First-principles data

Compound, Space group, Case, measured, Functional, Remark, Result
Na4CuPdF8, P-1, "+1.6% biaxial strain in the (100) plane, other dimensions held", -, DFT-HSE06, -, largest spin moment on one atom 0.815 μB
ordered In0.4Ga0.6As, R3m, "+1.5% biaxial strain in the (0001) plane, other dimensions held", "In0.4Ga0.6As (alloy, F-43m): band gap 0.9 eV (polycrystal, direct, n-type, extrapolated to 0 K, optical absorption)", DFT-PBEsol, -, theoretical band gap 0.0 eV
ordered CoHg1.5Cd0.5, Cmmm, -, -, DFT-PBE, -, largest spin moment on one atom 1.160 μB
Al3As2Sb, I-4m2, +1.5% uniaxial strain along [001], -, PBE+D3(BJ), doubtful, mean electron effective mass 0.13 m_e
Ga2AlSbAs2, I-4m2, -, -, DFT-PBEsol, -, theoretical band gap 0.3 eV
SnMoSe4, P-6m2, "+2.25% biaxial strain in the (0001) plane, other dimensions held", -, DFT (LDA), -, density of states within about 0.2 eV of the Fermi level 0.303 states/eV per atom
Mo2SSeTe2, P3m1, +1% biaxial strain in the (0001) plane, -, DFT (LDA), -, volume 21 Å³/atom
TaNbP2, Imm2, -2% biaxial strain in the (010) plane, -, DFT-PBEsol, without LO-TO splitting, highest zone-center phonon frequency 412 cm-1
Ga2AlN3, I-4m2, -, -, SevenNet-l3i5 (machine-learned potential), -, bulk modulus 178 GPa
Al3B5N8, Pmm2, at 8 GPa, -, rev-vdW-DF2, -, volume 9 Å³/atom
magnesium antimonide, P-3m1, -, -, DFT-PBEsol, doubtful: the gap is so narrow that the bands may be crossed or inverted, theoretical smallest direct gap 1.076 eV
TiTaCSi, R3m, -, -, DFT-PBE, -, volume 14 Å³/atom
SnTiO3, Imma, -, -, DFT-PBE, -, formation energy -2.2 eV/atom
InAl2Sb3, P3m1, -, -, HSE06@PBE, -, theoretical band gap 1.4 eV
Ba2BiNbO6, Fm-3m, -, -, DFT-PBE, -, hole mass (harmonic mean over directions) 0.353 m_e; shear modulus (Hill average) 52.79 GPa; Young's modulus (Hill average) 138.7 GPa; elastic constant C11 240.7 GPa; elastic constant C12 66.07 GPa
Ta3Co3Ge2Si, P-6, -, -, DFT-PBEsol, -, density 12.21 g/cm³; mean distance to the nearest neighbour 2.424 Å; lattice constant a 6.193 Å; lattice constant c 3.657 Å; mean distance from the Ta site to its 15 nearest neighbours 2.866 Å
otavite (cadmium carbonate), -, -2.4% biaxial strain in the (10-10) plane, -, DFT-PBE, -, static dielectric constant 10
MgIr2O4, Fd-3m, +2% biaxial strain in the (001) plane, -, DFT-PBEsol, without LO-TO splitting, highest zone-center phonon frequency 558 cm-1
Ca3Hf3Al2C2, P-4m2, +1% uniaxial strain along [110], -, MACE-MPA-0 (machine-learned potential), -, volume 20 Å³/atom
Ca2ScTaO6, Pmm2, -, -, DFT-PBE, -, lowest optical phonon at the zone centre (negative if imaginary) 54.28 cm⁻¹; mean electronic relative permittivity 4.409; long-wavelength refractive index (mean over directions) 2.100
Ga3P2Sb, I-4m2, -3% biaxial strain in the (110) plane, -, PET-MAD-S 1.6+D3(BJ) (machine-learned potential), -, volume 22 Å³/atom
MgGeI4, -, "two-dimensional structure, on the lattice of CdGeI4", -, PET-OMat-S (machine-learned potential), -, lowest optical phonon at the zone centre (negative if imaginary) 47.25 cm⁻¹
hcp titanium, -, -, "shear modulus 43.8 GPa (293 K), Young's modulus 107 GPa (α (hcp), 298 K), C11 162 GPa (hcp, single crystal), C12 92 GPa (α, hexagonal close-packed, single crystal, 298 K, adiabatic)", rev-vdW-DF2, -, density of states within about 0.2 eV of the Fermi level 1.085 states/eV per atom; mean Fermi velocity 2.736 10⁵ m/s; shear modulus (Hill average) 42.05 GPa; Young's modulus (Hill average) 112.8 GPa; elastic constant C11 174.8 GPa; elastic constant C12 93.93 GPa
ZrTaNb2N4, P3m1, -, -, DFT-PBEsol, -, theoretical band gap 0.0 eV